Calculated properties

Crystal, Symmetry, Case, Method, Ionisation energy [eV]
rubidium bisulfide(112̄0) slab, R3m, slab thickness = 10.3 Å, optB86b-vdW, 4.77
Sb2SSeTe, -, "neutral Se vacancy in a sheet, 20-atom cell", PBEsol, 4.78